We ran r2SCAN on r2SCAN+rVV10 geometries on a C atom (in a molecule with no bond to the surface; bonded to H and 2 N; C-N 1.33 Å) of intact adsorbed 1,2,4-triazole on amorphous SiO2 with 4.1 OH groups/nm² (adsorbate coverage of 0.69 per nm²) (remark: one small patch, and a learned potential made the glass; the surface is metastable, as it has a lower form) and found that its Bader effective charge of carbon in the ground state is 1.06 e, its Bader charge on C in the core-hole state, including the charge of the hole is -0.18 e and its increase in the adsorbate's Bader electron population with the core hole (an overestimate of the charge transfer) is 0.09.